Simulation summary

With r²SCAN, we obtain for antimony-121 Mössbauer spectra of titanium antimonide (Ti₃Sb) (Pmmn) an isomer shift against InSb (Sb) of 2.81 mm/s, a quadrupole coupling (Sb) of -1.48 mm/s, a field gradient Vzz (Sb) of 3.37 ×10²¹ V/m² and a field gradient's asymmetry (Sb) of 0.16.

Calculations on the 121Sb Mössbauer spectrum of Ti10CrBi4Sb (I422) with r²SCAN yield an isomer shift against InSb (Sb) of 2.82 mm/s, a quadrupole coupling (Sb) of 1.35 mm/s, a field gradient Vzz (Sb) of -3.08 ×10²¹ V/m² and a field gradient's asymmetry (Sb) of 0.00.

With r²SCAN, we obtain for antimony-121 Mössbauer spectra of NiSbSe (Pmn2₁) an isomer shift against InSb (Sb) of -2.12 mm/s, a quadrupole coupling (Sb) of -12.44 mm/s, a field gradient Vzz (Sb) of 28.4 ×10²¹ V/m² and a field gradient's asymmetry (Sb) of 0.16.

With r2SCAN+rVV10, we obtain for antimony-121 Mössbauer spectra of K₂AcSbTe₄ (P2/m) an isomer shift against InSb (Sb) of -7.26 mm/s, a quadrupole coupling (Sb) of 1.11 mm/s, a field gradient Vzz (Sb) of -2.52 ×10²¹ V/m² and a field gradient's asymmetry (Sb) of 0.73.